Relaxed structures from a DFT study of interstitial Co in Ga3AlAs4 (P-43m)

They can include metastable forms and reference structures, such as a clean host or a free molecule. Learned potentials proposed many of the starting structures, and made any amorphous part.

A periodic cell (Al12As48CoGa36, charge -1), relaxed in r2SCAN with forces of up to 0.14 eV/Å left:
97
Lattice="5.6712 11.3425 5.6712 5.6712 5.6712 -11.3425 -5.6712 11.3425 -5.6712" pbc="T T T"
Ga 2.841 17.012 -14.158
As 4.248 12.758 -12.764
As 1.407 15.595 -12.757
As 4.237 24.107 -12.77
As 4.25 18.434 -12.729
Ga 2.816 19.866 -11.369
Al 5.638 22.682 -11.355
Ga 2.841 8.502 -11.334
Ga 2.838 14.179 -11.336
Al 0.002 17.035 -11.343
Al 5.674 17.002 -11.326
As 4.246 9.935 -9.933
As 1.415 12.754 -9.931
As -1.413 15.598 -9.935
As 4.268 15.579 -9.914
As 1.42 18.356 -9.909
As 4.335 21.269 -9.911
Co 2.239 20.475 -9.161
Ga 2.844 5.671 -8.497
Ga 0.005 8.501 -8.504
Ga 5.669 8.515 -8.528
Ga 2.85 11.354 -8.491
Ga 0.005 14.178 -8.509
Ga 5.678 14.152 -8.498
Ga 2.843 16.983 -8.49
Ga 5.696 19.835 -8.5
Ga 2.813 22.704 -8.537
Ga 5.674 25.494 -8.499
As 4.26 7.104 -7.09
As 1.412 9.932 -7.096
As 7.09 9.927 -7.139
As 4.292 12.73 -7.052
As -1.42 12.758 -7.096
As 1.427 15.572 -7.07
As 7.09 15.603 -7.103
As 4.258 18.429 -7.088
As 9.934 18.423 -7.076
As 7.101 21.26 -7.077
As 4.243 24.072 -7.096
As 1.428 21.252 -7.031
Al 0.008 5.661 -5.661
Ga -2.827 8.498 -5.664
Ga 2.822 8.51 -5.677
Al -5.66 11.329 -5.665
Al -0.003 11.34 -5.673
Ga -2.829 14.175 -5.667
Ga 2.849 14.152 -5.662
Ga 8.503 14.198 -5.677
Al 0.016 17.001 -5.668
Al 5.672 17.006 -5.676
Ga 2.841 19.832 -5.65
Al 5.672 22.669 -5.673
Ga 2.846 25.5 -5.669
Al 5.729 11.281 -5.619
As 1.42 7.085 -4.251
As -1.415 9.929 -4.251
As 4.21 9.929 -4.254
As -4.25 12.755 -4.255
As 1.397 12.765 -4.256
As 7.082 12.808 -4.263
As -1.411 15.597 -4.253
As 4.246 15.606 -4.255
As 7.089 18.422 -4.256
As 9.934 15.595 -4.247
As 1.419 18.412 -4.238
As 4.265 21.261 -4.246
Ga 5.654 8.524 -2.865
Ga 0.007 2.823 -2.829
Ga 2.86 5.674 -2.828
Ga 0.005 8.504 -2.83
Ga 2.809 11.345 -2.844
Ga -0.006 14.173 -2.817
Ga 5.666 14.196 -2.843
Ga 2.835 17.004 -2.822
Ga 0 19.84 -2.841
Ga 2.834 22.678 -2.842
As 1.424 4.256 -1.42
As 4.289 7.094 -1.422
As 1.418 9.926 -1.411
As 4.248 12.763 -1.435
As 1.413 15.602 -1.409
As 7.094 15.594 -1.411
As 4.266 18.424 -1.409
As 1.42 21.261 -1.42
Al 0 5.667 -0.006
Ga 2.856 8.5 -0.008
Al 5.668 11.336 -0.04
Ga 2.833 14.168 -0.001
As 1.415 7.095 1.393
As 4.266 9.931 1.408
As 1.434 12.742 1.418
As 7.074 12.748 1.403
As 4.256 15.589 1.417
As 1.409 18.419 1.398
Ga 2.826 5.674 2.808
Ga 2.85 11.334 2.832
Ga 2.83 17.005 2.831

A periodic cell (Al12As48CoGa36, atomic moments summing to 1.1 μB), relaxed in r2SCAN:
97
Lattice="5.6712 11.3425 5.6712 5.6712 5.6712 -11.3425 -5.6712 11.3425 -5.6712" pbc="T T T"
As 1.286 18.446 -15.579
Ga 2.856 17.055 -14.107
As 4.251 12.759 -12.754
As 1.419 15.604 -12.771
As 4.254 24.109 -12.754
As 4.27 18.458 -12.709
Al -0.001 17.011 -11.353
Ga 2.841 8.502 -11.337
Al 5.672 11.334 -11.338
Ga -2.835 14.174 -11.339
Ga 2.825 14.179 -11.346
Al 5.672 17.017 -11.32
Ga 2.833 19.855 -11.312
Al 5.657 22.668 -11.345
As 4.243 9.94 -9.919
As 1.4 12.771 -9.923
As 7.079 12.766 -9.93
As -1.425 15.61 -9.927
As 4.244 15.598 -9.927
As 1.403 18.429 -9.929
As 7.085 18.439 -9.92
As 4.247 21.277 -9.908
As 7.065 24.083 -9.931
Ga 2.834 5.679 -8.51
Ga 2.812 11.345 -8.501
Ga 0.038 14.236 -8.507
Ga 5.659 14.174 -8.505
Ga 2.839 17.022 -8.509
Ga 8.498 17.012 -8.511
Ga 5.676 19.856 -8.497
Ga 2.83 22.695 -8.5
Ga 5.67 25.525 -8.516
Ga 5.651 8.565 -8.445
As -1.391 12.745 -7.173
As 4.249 7.095 -7.082
As 1.398 9.93 -7.083
As 7.105 9.95 -7.066
As 4.247 12.754 -7.088
As 1.431 15.621 -7.067
As 7.078 15.597 -7.097
As 4.258 18.434 -7.091
As 9.913 18.425 -7.099
As 1.408 21.269 -7.096
As 7.092 21.278 -7.077
As 4.257 24.112 -7.089
Ga 2.821 8.509 -5.672
Al -0.014 11.348 -5.661
Al 5.662 11.345 -5.662
Ga -2.833 14.196 -5.669
Ga 2.841 14.171 -5.666
Ga 8.488 14.171 -5.671
Al -0.005 17.023 -5.659
Al 5.67 17.01 -5.674
Al 11.308 17.001 -5.681
Ga 2.827 19.84 -5.682
Al 5.663 22.687 -5.668
Co -2.423 11.862 -5.14
As 1.408 7.093 -4.255
As -1.44 9.856 -4.273
As 4.244 9.928 -4.256
As 1.415 12.762 -4.262
As 7.073 12.764 -4.251
As -1.423 15.613 -4.25
As 4.257 15.594 -4.261
As 9.9 15.588 -4.26
As 1.412 18.436 -4.254
As 7.08 18.435 -4.262
As 4.248 21.253 -4.273
Ga 2.823 22.669 -2.874
Ga 2.83 5.674 -2.832
Ga 0.024 8.506 -2.799
Ga 5.662 8.503 -2.839
Ga 2.839 11.355 -2.839
Ga -0.008 14.169 -2.841
Ga 5.673 14.184 -2.828
Ga 2.834 16.999 -2.847
Ga 5.667 19.846 -2.836
Ga 0.001 19.855 -2.83
As 1.414 4.248 -1.421
As 4.25 7.09 -1.413
As 1.421 9.95 -1.409
As 4.255 12.766 -1.416
As 1.409 15.598 -1.426
As 7.095 15.607 -1.412
As 4.257 18.406 -1.438
As 1.426 21.277 -1.406
Ga 2.833 8.507 0.002
Al 5.66 11.335 -0.006
Ga 2.83 14.177 -0.001
Al 5.669 17.009 0.004
Ga 2.825 19.792 -0.018
As 4.247 9.926 1.416
As 7.069 12.76 1.402
As 4.248 15.598 1.415
Ga 2.837 5.689 2.838
Ga 5.664 14.169 2.838
Ga 2.833 17.012 2.835

A periodic cell (Al6As24CoGa18, atomic moments summing to 1.1 μB), relaxed in r2SCAN with forces of up to 0.34 eV/Å left:
49
Lattice="-5.6712 -5.6712 5.6712 -5.6712 5.6712 5.6712 -5.6712 0 -11.3425" pbc="T T T"
Ga -8.542 0.023 -8.432
As -7.069 1.426 -7.08
Ga -8.509 -2.836 -5.673
Al -5.671 0 -5.652
Ga -8.502 2.826 -5.637
Al -11.313 5.669 -5.612
Co -11.042 3.21 -5.147
As -7.084 -1.433 -4.255
As -9.894 -4.252 -4.233
As -9.857 1.29 -4.246
As -4.246 1.398 -4.227
Ga -11.321 -2.839 -2.84
Ga -14.141 -0.007 -2.839
Ga -2.831 -0.022 -2.805
Ga -11.311 2.818 -2.826
Ga -8.44 -0.052 -2.749
As -9.925 -1.434 -1.387
As -4.292 -1.437 -1.436
As -12.747 1.408 -1.406
As -7.072 1.432 -1.389
As -9.934 4.248 -1.398
Ga -8.505 -2.86 0.023
Al -11.341 -0.008 0.019
Al -5.673 -0.024 0.009
Ga -8.526 2.83 0.015
As -12.762 -1.424 1.433
As -7.092 -1.432 1.424
As -1.554 -1.375 1.382
As -9.92 1.397 1.43
As -4.253 1.386 1.415
As -7.111 4.241 1.419
Ga -5.686 -2.872 2.829
Ga -11.329 -2.837 2.839
Ga -11.357 2.809 2.824
Ga -5.679 2.815 2.799
Ga -14.178 -0.015 2.86
Ga -8.499 -0.018 2.859
As -4.281 4.236 4.225
As -7.067 -4.285 4.273
As -9.923 -1.434 4.273
As -4.283 -1.449 4.257
As -12.757 1.406 4.268
As -7.082 1.432 4.277
Ga -8.502 -2.875 5.667
Al -11.356 -0.029 5.678
Al -5.68 -0.021 5.678
Ga -8.574 2.817 5.668
As -7.088 -1.45 7.085
As -9.942 1.371 7.098

A periodic cell (Al12As48CoGa36, atomic moments summing to 1.1 μB), relaxed in r2SCAN:
97
Lattice="5.6712 11.3425 5.6712 5.6712 5.6712 -11.3425 -5.6712 11.3425 -5.6712" pbc="T T T"
Ga 2.841 11.359 -14.16
Ga 2.821 17.014 -14.18
As 1.404 15.582 -12.78
As 4.224 18.443 -12.754
As 4.262 12.773 -12.744
As 4.266 24.125 -12.728
Al 5.674 11.34 -11.337
Ga 2.826 14.187 -11.341
Al -0.01 16.97 -11.348
Al 5.645 17.025 -11.335
Ga 2.857 19.875 -11.311
As 4.225 9.938 -9.948
As 1.401 12.771 -9.936
As -1.44 15.586 -9.929
As 4.249 15.596 -9.916
As 1.441 18.309 -9.931
As 7.075 18.435 -9.922
As 4.27 21.287 -9.912
Ga 5.655 8.505 -8.563
Ga 2.844 5.683 -8.486
Ga -2.821 11.355 -8.484
Ga 2.818 11.351 -8.514
Ga -0.005 14.182 -8.508
Ga 5.666 14.164 -8.502
Ga 8.497 17.014 -8.505
Ga 5.68 19.862 -8.496
Ga 2.808 22.687 -8.523
Ga 5.658 25.501 -8.516
Ga 2.882 16.99 -8.432
As 7.059 9.929 -7.168
As 4.28 7.111 -7.074
As 1.4 9.933 -7.101
As -1.402 12.771 -7.07
As 4.241 12.75 -7.084
As 1.404 15.595 -7.07
As 7.077 15.6 -7.091
As 9.918 18.43 -7.088
As 4.272 18.452 -7.055
As 1.417 21.275 -7.075
As 7.086 21.284 -7.081
As 4.236 24.095 -7.097
Ga -2.828 8.508 -5.664
Ga 2.809 8.498 -5.684
Al 0.01 11.341 -5.655
Al 5.65 11.321 -5.666
Ga -2.833 14.184 -5.663
Ga 2.827 14.169 -5.66
Ga 8.493 14.194 -5.654
Al -0.014 17.019 -5.67
Al 5.677 17.008 -5.655
Ga 8.491 19.845 -5.675
Al 5.657 22.69 -5.675
Ga 2.831 19.861 -5.648
Co 6.126 8.891 -5.194
As 1.397 7.086 -4.259
As 4.154 9.957 -4.254
As -4.26 12.75 -4.281
As 7.067 12.768 -4.267
As 4.245 15.6 -4.253
As 1.406 18.433 -4.253
As -1.415 9.932 -4.249
As 1.41 12.768 -4.237
As -1.428 15.613 -4.24
As 9.92 15.607 -4.248
As 7.088 18.432 -4.247
As 4.253 21.282 -4.246
Ga 0.001 2.835 -2.821
Ga 2.823 5.671 -2.846
Ga 0.002 8.513 -2.831
Ga 5.673 8.518 -2.82
Ga 2.822 11.398 -2.754
Ga -0.015 14.18 -2.825
Ga 5.674 14.188 -2.838
Ga 2.829 17.014 -2.832
Ga -2.804 17.065 -2.82
Ga 5.664 19.848 -2.839
Ga 0.008 19.855 -2.826
As 1.418 4.259 -1.412
As 4.246 7.095 -1.433
As 1.406 9.938 -1.4
As 4.276 12.787 -1.378
As 1.416 15.599 -1.413
As 7.085 15.605 -1.413
As 4.251 18.432 -1.417
As 1.425 21.272 -1.414
Ga 2.835 8.507 0.001
Al 5.679 11.336 0.027
Ga 2.832 14.193 0.028
Ga 8.493 14.166 -0.003
Al 0.014 17.012 0.008
Al 5.658 17.008 0.001
As 1.417 7.092 1.418
As 4.249 9.926 1.426
As 7.088 12.76 1.434
As 4.253 15.607 1.437
As 1.423 18.434 1.418
Al 5.662 11.331 5.661

A periodic cell (Al6As24CoGa18, atomic moments summing to 1.1 μB), relaxed in r2SCAN:
49
Lattice="-5.6712 -5.6712 5.6712 -5.6712 5.6712 5.6712 -5.6712 0 -11.3425" pbc="T T T"
As -7.097 1.432 -7.094
Ga -8.514 -2.849 -5.723
Al -5.663 0.021 -5.673
Ga -8.51 2.858 -5.687
As -9.94 -4.222 -4.269
As -7.174 -1.381 -4.254
As -9.952 1.463 -4.278
Co -5.246 -0.427 -3.239
Ga -2.852 0.011 -2.856
Ga -11.343 2.879 -2.854
Ga -11.36 -2.817 -2.843
Ga -8.568 0.042 -2.847
As -9.944 -1.402 -1.421
As -12.739 1.432 -1.445
As -7.083 1.423 -1.445
As -9.93 4.283 -1.427
As -4.255 -1.428 -1.312
Ga -8.442 -2.798 -0.069
Al -11.351 0.011 -0.007
Al -5.673 0.038 0.017
Ga -8.502 2.863 -0.019
As -9.937 -4.142 1.368
As -12.783 -1.379 1.405
As -7.092 -1.389 1.418
As -1.416 -1.376 1.415
As -9.904 1.411 1.378
As -4.255 1.46 1.413
As -7.091 4.284 1.41
Ga -11.364 -2.779 2.824
Ga -5.675 -2.812 2.823
Ga -14.199 0.03 2.817
Ga -8.52 0.01 2.826
Ga -2.849 0.027 2.826
Ga -11.283 2.824 2.784
Ga -5.668 2.872 2.822
As -7.104 -4.23 4.229
As -4.26 -1.395 4.241
As -12.734 1.433 4.206
As -7.079 1.428 4.226
As -9.936 -1.386 4.254
Al -5.683 -5.639 5.652
Ga -8.512 -2.811 5.654
Al -11.347 0.033 5.667
Al -5.674 0.017 5.662
Ga -8.449 2.81 5.693
As -7.095 -1.395 7.075
As -9.926 1.437 7.087
Ga -8.511 0.015 8.497
As -9.931 -1.389 9.92

A periodic cell (Al12As48CoGa36, atomic moments summing to 1.1 μB), relaxed in r2SCAN with forces of up to 0.12 eV/Å left:
97
Lattice="5.6712 11.3425 5.6712 5.6712 5.6712 -11.3425 -5.6712 11.3425 -5.6712" pbc="T T T"
Ga 0.007 14.18 -14.17
As 1.428 15.599 -12.76
As 4.263 18.424 -12.748
Ga 2.84 14.133 -11.38
Al -0.003 11.348 -11.331
Al 0.001 17.007 -11.347
Ga 2.839 19.847 -11.346
As 4.25 9.926 -9.928
As 1.42 12.765 -9.925
As -1.419 15.6 -9.93
As 4.174 15.611 -9.919
As 1.391 18.455 -9.942
As 4.233 21.29 -9.927
Co 6.119 16.537 -8.91
Ga -0.001 8.515 -8.499
Ga 5.676 8.503 -8.512
Ga -2.833 11.344 -8.507
Ga 2.845 11.348 -8.501
Ga 5.723 14.123 -8.542
Ga 0 14.18 -8.509
Ga 2.781 17.033 -8.511
Ga 5.659 19.891 -8.502
Ga 2.826 22.694 -8.499
As 4.26 7.084 -7.096
As 1.419 9.934 -7.09
As 7.089 9.927 -7.094
As -1.409 12.757 -7.092
As 4.267 12.775 -7.101
As 1.401 15.602 -7.081
As 4.267 18.415 -7.107
As 9.911 18.424 -7.097
As 1.421 21.264 -7.091
As 7.087 21.287 -7.076
As 4.257 24.106 -7.086
As 7.092 15.571 -6.977
Al 0.007 5.676 -5.673
Ga -2.832 8.512 -5.67
Ga 2.842 8.506 -5.681
Al 0.006 11.342 -5.67
Al 5.672 11.344 -5.684
Ga -2.829 14.169 -5.674
Ga 2.84 14.183 -5.678
Al -0.007 17.012 -5.665
Ga 2.846 19.84 -5.679
Ga 8.505 19.846 -5.672
Ga 8.575 14.122 -5.649
Al 5.668 17.02 -5.64
As 1.424 7.094 -4.265
As -1.415 9.933 -4.256
As 4.254 9.932 -4.267
As -4.256 12.758 -4.264
As 1.418 12.768 -4.262
As 7.086 12.76 -4.263
As -1.411 15.587 -4.257
As 1.42 18.431 -4.265
As 4.251 21.27 -4.255
As 4.237 15.608 -4.244
As 9.936 15.602 -4.25
As 7.083 18.449 -4.247
Ga 2.832 11.338 -2.853
Ga 2.838 5.672 -2.838
Ga 0.012 8.512 -2.847
Ga 5.662 8.513 -2.839
Ga -2.829 11.348 -2.834
Ga 0.002 14.167 -2.831
Ga 5.678 14.185 -2.849
Ga -2.829 16.994 -2.844
Ga 2.827 17.02 -2.826
Ga 8.504 17.015 -2.839
Ga 0.013 19.849 -2.847
As 1.424 4.243 -1.43
As -1.392 7.072 -1.437
As 4.256 7.09 -1.419
As 1.42 9.934 -1.429
As 4.281 12.737 -1.442
As 1.419 15.591 -1.412
As 7.087 15.6 -1.42
As -1.389 18.407 -1.437
As 4.255 18.436 -1.413
As 1.418 21.271 -1.423
Ga 2.904 14.183 -0.051
Al 0.006 5.642 -0.01
Ga 2.836 8.511 -0.006
Al 0.017 11.334 0.013
Al 5.683 11.329 0.001
Ga 8.506 14.177 -0.001
Al 0.012 17.003 0.01
As 1.439 7.051 1.384
As 4.26 9.924 1.41
As 7.087 12.758 1.408
As 1.408 12.857 1.392
As 4.266 15.599 1.414
As 1.418 18.437 1.415
Ga 2.836 11.33 2.818
Ga 5.672 14.162 2.835
Ga 2.835 17.007 2.828
Al 5.669 11.34 5.662

A periodic cell (Al6As24CoGa18, charge +1, net moment 2 μB), relaxed in HSE06:
49
Lattice="-5.6712 -5.6712 5.6712 -5.6712 5.6712 5.6712 -5.6712 0 -11.3425" pbc="T T T"
As -7.086 1.419 -7.085
Ga -8.578 -2.773 -5.739
Al -5.672 0.011 -5.669
Ga -8.518 2.843 -5.685
As -9.923 -4.261 -4.261
As -12.76 -1.417 -4.252
As -7.084 -1.426 -4.26
As -9.921 1.419 -4.256
As -12.754 4.253 -4.25
Ga -11.351 -2.839 -2.842
Ga -5.6 -2.772 -2.772
Ga -8.504 0.004 -2.844
Ga -2.817 0.013 -2.847
Ga -11.346 2.827 -2.84
As -9.892 -1.451 -1.454
As -4.211 -1.376 -1.378
As -12.764 1.406 -1.402
As -7.088 1.418 -1.428
As -9.956 4.221 -1.385
Al -11.285 -0.056 -0.059
Ga -8.501 -2.843 -0.001
Al -5.682 0.014 0.008
Ga -8.496 2.829 0.001
As -9.925 -4.252 1.416
As -12.753 -1.403 1.409
As -7.093 -1.418 1.408
Co -12.753 1.425 1.41
As -9.937 1.407 1.415
As -4.254 1.419 1.415
As -7.086 4.254 1.41
Ga -11.329 -2.827 2.843
Ga -5.685 -2.848 2.819
Ga -8.512 -0.019 2.844
Ga -2.826 0.013 2.823
Ga -5.677 2.827 2.826
Ga -14.235 -0.059 2.889
As -4.297 -1.376 4.215
As -12.748 1.41 4.244
As -7.094 1.415 4.245
As -4.264 4.244 4.248
As -7.081 -4.254 4.26
As -9.917 -1.426 4.259
Ga -8.501 -2.843 5.675
Al -11.326 -0.015 5.666
Al -5.688 0.015 5.68
Ga -8.492 2.82 5.684
Al -5.668 5.655 5.659
As -9.925 1.412 7.088
Ga -8.524 -0.019 8.511

A periodic cell (Al6As24CoGa18, net moment 1 μB), relaxed in HSE06:
49
Lattice="-5.6712 -5.6712 5.6712 -5.6712 5.6712 5.6712 -5.6712 0 -11.3425" pbc="T T T"
As -7.091 1.397 -7.129
Ga -8.5 -2.839 -5.734
Al -5.644 0.022 -5.706
Ga -8.494 2.829 -5.72
As -7.059 -1.417 -4.365
As -9.904 -4.238 -4.272
As -9.935 1.423 -4.306
As -4.246 1.399 -4.257
Ga -11.371 -2.839 -2.873
Ga -2.809 -0.013 -2.851
Ga -8.529 0.063 -2.89
Ga -11.345 2.826 -2.86
Co -7.843 -2.135 -2.201
As -12.757 1.397 -1.456
As -10.007 -1.418 -1.43
As -4.232 -1.422 -1.436
As -7.079 1.431 -1.445
As -9.93 4.244 -1.447
Ga -8.523 -2.859 0.031
Al -11.34 0.023 -0.008
Al -5.674 -0.01 -0.034
Ga -8.491 2.85 -0.032
As -12.754 -1.426 1.373
As -7.078 -1.423 1.404
As -9.888 1.406 1.381
As -4.258 1.406 1.382
As -7.069 4.263 1.384
Ga -11.339 -2.828 2.804
Ga -5.662 -2.84 2.811
Ga -14.181 -0.036 2.796
Ga -8.492 -0.009 2.82
Ga -2.839 -0.012 2.797
Ga -11.271 2.814 2.784
Ga -5.668 2.831 2.803
As -7.074 -4.255 4.232
As -9.927 -1.415 4.226
As -4.257 -1.416 4.221
As -12.746 1.345 4.221
As -7.079 1.417 4.229
Ga -8.517 -2.848 5.63
Al -5.675 -0.013 5.637
Ga -8.481 2.843 5.649
Al -11.308 0.019 5.664
As -7.099 -1.427 7.038
As -9.901 1.43 7.068
As -7.065 4.263 7.063
Ga -8.501 -0.016 8.472
As -9.924 -1.42 9.894
Al -11.32 0.01 11.321

A periodic cell (Al6As24CoGa18, charge -1), relaxed in HSE06 with forces of up to 0.13 eV/Å left:
49
Lattice="-5.6712 -5.6712 5.6712 -5.6712 5.6712 5.6712 -5.6712 0 -11.3425" pbc="T T T"
As -9.88 -1.442 -7.071
As -7.087 1.406 -7.11
Al -11.322 -0.027 -5.669
Al -5.656 0.017 -5.685
Ga -8.512 2.789 -5.683
Ga -8.465 -2.84 -5.619
As -10.042 -4.242 -4.234
As -7.064 -1.369 -4.243
As -9.942 1.409 -4.244
Ga -2.848 -0.002 -2.856
Ga -11.329 -2.786 -2.788
Ga -8.506 0.013 -2.825
Ga -11.337 2.858 -2.812
As -12.737 1.361 -1.477
As -7.078 -4.239 -1.382
As -15.57 -1.408 -1.416
As -9.919 -1.377 -1.373
As -4.25 -1.424 -1.426
As -7.075 1.427 -1.412
As -9.892 4.275 -1.425
Ga -8.497 -2.818 0.015
Al -11.365 0.038 0.044
Al -5.66 -0.002 -0.004
Ga -8.497 2.842 -0.001
Co -13.724 0.569 0.556
As -9.93 -4.234 1.415
As -12.759 -1.475 1.377
As -7.066 -1.408 1.434
As -9.897 1.427 1.429
As -4.246 1.409 1.411
As -7.082 4.257 1.413
Ga -5.649 -2.834 2.847
Ga -8.481 0.017 2.841
Ga -2.82 -0.024 2.818
Ga -14.16 0.051 2.834
Ga -11.356 2.827 2.823
Ga -5.654 2.845 2.839
Ga -11.335 -2.801 2.85
As -7.088 -4.27 4.224
As -9.907 -1.399 4.263
As -7.062 1.411 4.265
Ga -8.491 -2.859 5.656
Al -11.341 0.011 5.676
Ga -8.502 2.826 5.663
As -7.084 -1.441 7.068
As -9.928 1.418 7.078
As -7.079 4.238 7.064
Ga -8.494 -0.008 8.463
Al -11.338 0.002 11.333

A periodic cell (Al6As24CoGa18, charge -1), relaxed in HSE06:
49
Lattice="-5.6712 -5.6712 5.6712 -5.6712 5.6712 5.6712 -5.6712 0 -11.3425" pbc="T T T"
As -7.093 1.405 -7.103
Ga -8.531 -2.754 -5.688
Al -11.343 -0.005 -5.666
Al -5.676 0.017 -5.679
Ga -8.498 2.815 -5.674
As -7.077 -1.395 -4.258
As -9.926 1.413 -4.254
As -4.253 1.418 -4.255
As -10.039 -4.227 -4.244
Ga -11.352 -2.781 -2.794
Ga -8.49 0.02 -2.843
Ga -2.844 -0.011 -2.844
Ga -5.637 2.824 -2.801
Ga -11.321 2.871 -2.841
As -12.732 1.394 -1.485
As -7.082 -4.259 -1.386
As -15.575 -1.394 -1.403
As -9.885 -1.414 -1.414
As -4.27 -1.435 -1.434
As -7.074 1.417 -1.405
As -9.912 4.243 -1.391
Ga -8.492 -2.849 0.019
Al -11.308 -0.015 -0.021
Al -5.655 -0.002 0.001
Al -0.019 -0.002 -0.013
Ga -8.486 2.807 0.021
Co -13.551 0.723 0.694
As -12.716 -1.487 1.396
As -7.073 -1.412 1.42
As -9.912 1.4 1.419
As -4.249 1.415 1.408
As -7.079 4.248 1.424
Ga -5.673 -2.846 2.824
Ga -8.48 0.013 2.843
Ga -2.827 -0.012 2.809
Ga -11.363 2.794 2.812
Ga -5.648 2.847 2.844
Ga -14.199 -0.002 2.886
As -7.096 -4.266 4.231
As -4.267 -1.399 4.23
As -9.908 -1.402 4.264
As -7.071 1.424 4.261
Ga -8.499 -2.845 5.658
Al -11.338 -0.002 5.687
Ga -8.516 2.836 5.656
As -7.091 -1.42 7.07
As -9.925 1.414 7.077
As -7.093 4.248 7.067
Ga -8.504 -0.009 8.476

A periodic cell (Al6As24CoGa18, charge +3, net moment 4 μB), relaxed in HSE06:
49
Lattice="-5.6712 -5.6712 5.6712 -5.6712 5.6712 5.6712 -5.6712 0 -11.3425" pbc="T T T"
As -7.146 1.38 -7.08
Ga -8.529 -2.85 -5.787
Al -5.629 0.039 -5.729
Ga -8.544 2.831 -5.691
As -9.966 -4.267 -4.273
As -7.07 -1.423 -4.273
As -9.956 1.415 -4.285
As -4.27 1.392 -4.24
Ga -8.517 0.084 -2.851
Ga -11.358 2.821 -2.859
Ga -11.491 -2.855 -2.845
Co -8.516 -2.832 -2.838
Ga -2.826 -0.021 -2.849
Ga -5.676 2.822 -2.839
As -12.767 1.394 -1.457
As -9.973 -1.421 -1.422
As -4.235 -1.407 -1.404
As -7.081 1.417 -1.416
As -9.949 4.219 -1.418
Al -11.407 0.041 0.036
Al -5.676 -0.017 -0.004
Ga -8.491 2.83 -0.008
Ga -8.51 -2.853 0.085
As -12.758 -1.454 1.393
As -7.081 -1.418 1.414
As -1.438 -1.427 1.419
As -9.888 1.382 1.385
As -4.275 1.411 1.406
As -7.094 4.251 1.404
Ga -5.681 -2.857 2.821
Ga -14.19 -0.104 2.821
Ga -8.496 -0.022 2.836
Ga -2.868 -0.021 2.808
Ga -11.217 2.819 2.812
Ga -5.683 2.82 2.822
As -7.106 -4.246 4.236
As -9.927 -1.426 4.228
As -4.285 -1.416 4.228
As -7.09 1.409 4.236
As -4.271 4.252 4.242
As -12.739 1.401 4.25
Al -5.691 -0.015 5.647
Al -5.754 5.612 5.606
Ga -8.537 -2.871 5.655
Al -11.28 -0.06 5.713
Ga -8.498 2.8 5.655
As -7.131 -1.406 7.049
As -9.928 1.427 7.081
Ga -8.539 -0.02 8.494

A periodic cell (Al6As24CoGa18, charge +2, net moment 3 μB), relaxed in HSE06:
49
Lattice="-5.6712 -5.6712 5.6712 -5.6712 5.6712 5.6712 -5.6712 0 -11.3425" pbc="T T T"
As -7.092 1.393 -7.089
Ga -8.508 -2.76 -5.671
Al -5.668 0.003 -5.663
Ga -8.515 2.773 -5.669
As -9.959 -4.234 -4.234
As -7.062 -1.418 -4.249
As -9.927 1.387 -4.248
Ga -11.267 2.9 -2.898
Ga -11.42 -2.778 -2.775
Ga -8.481 -0.007 -2.841
Ga -2.841 -0.011 -2.831
Ga -5.571 2.764 -2.772
As -9.891 -1.434 -1.432
As -4.254 -1.414 -1.416
As -12.721 1.431 -1.439
As -7.088 1.415 -1.42
As -9.919 4.255 -1.396
Ga -8.486 -2.838 0.005
Co -14.178 0.008 0.018
Al -11.251 0.003 -0.009
Al -5.67 -0.005 -0.005
Al -0.09 -0.003 -0.009
Ga -8.489 2.83 0.001
As -9.903 -4.266 1.396
As -12.713 -1.434 1.429
As -7.08 -1.415 1.409
As -1.448 -1.427 1.43
As -9.902 1.426 1.424
As -4.248 1.411 1.408
As -7.094 4.273 1.407
Ga -5.686 -2.837 2.827
Ga -8.49 -0.006 2.822
Ga -2.858 -0.002 2.838
Ga -11.319 2.835 2.835
Ga -5.752 2.766 2.762
Ga -14.151 0 2.909
As -7.108 -4.242 4.238
As -4.274 -1.417 4.241
As -4.297 4.244 4.241
As -9.91 -1.394 4.257
As -12.731 1.433 4.259
As -7.098 1.411 4.268
Ga -8.521 -2.841 5.661
Al -11.338 -0.003 5.669
Al -5.674 0 5.66
Ga -8.52 2.834 5.662
As -7.094 -1.421 7.063
As -9.942 1.43 7.08
Ga -8.512 0.01 8.433

A periodic cell (Al6As24CoGa18, charge +4, net moment 5 μB), relaxed in HSE06 with forces of up to 0.10 eV/Å left:
49
Lattice="-5.6712 -5.6712 5.6712 -5.6712 5.6712 5.6712 -5.6712 0 -11.3425" pbc="T T T"
As -7.08 1.381 -7.104
Ga -8.501 -2.731 -5.678
Al -5.673 0.008 -5.655
Ga -8.499 2.74 -5.679
As -9.938 -4.263 -4.247
As -7.062 -1.421 -4.234
As -9.926 1.382 -4.243
Ga -11.24 2.935 -2.932
Ga -11.43 -2.74 -2.752
Ga -8.473 0 -2.831
Ga -2.858 -0.016 -2.832
Ga -5.541 2.752 -2.738
As -9.873 -1.432 -1.428
As -4.267 -1.41 -1.418
As -12.745 1.408 -1.426
As -7.092 1.426 -1.419
As -9.933 4.246 -1.372
Ga -8.479 -2.838 0.01
Co -14.182 0.037 -0.001
Al -11.223 -0.002 0.003
Al -5.668 -0.001 0.001
Al -0.11 -0.012 -0.01
Ga -8.488 2.823 0.006
As -9.904 -4.256 1.393
As -12.75 -1.427 1.417
As -7.077 -1.413 1.411
As -1.473 -1.438 1.432
As -9.899 1.43 1.439
As -4.247 1.424 1.411
As -7.099 4.289 1.409
Ga -5.789 2.749 2.733
Ga -5.691 -2.842 2.818
Ga -8.48 -0.01 2.821
Ga -2.864 0.007 2.83
Ga -11.32 2.826 2.843
Ga -14.158 -0.006 2.94
As -7.107 -4.244 4.231
As -4.278 -1.422 4.231
As -9.901 -1.38 4.262
As -12.732 1.431 4.264
As -7.1 1.416 4.279
As -4.267 4.241 4.255
Ga -8.513 -2.847 5.661
Al -11.338 -0.007 5.669
Al -5.664 0.004 5.652
Ga -8.532 2.829 5.651
As -7.08 -1.422 7.046
As -9.95 1.429 7.078
Ga -8.517 -0.005 8.393
